According to r²SCAN, BaSr2In4O9 (R32) (remark: doubtful: the cell and its end members may not have kept one structure) has an enthalpy of mixing ΔH_mix from the R32 end members Ba₃In₄O₉ and Sr₃In₄O₉ of -4.315 meV atom⁻¹.